With PBEsol, we obtain for the band of the rock of CH3 bonded to C (mixed with the rock of CH2 bonded to C and O; the highest in wavenumber of 3 such; 3 modes per cell) at the reacting site after the step O-H* + Hf(OEt)4 → O-Hf(OEt)3* + EtOH on α-cristobalite SiO2(101) slab bearing 4.9 single silanols (≡Si-OH) per square nanometer of surface (1.6 nm² surface cell) (remark: not checked against measurements; the product may have lower forms; rough, from few k-points) an IR intensity per cell summed over both in-plane directions of 290 km/mol.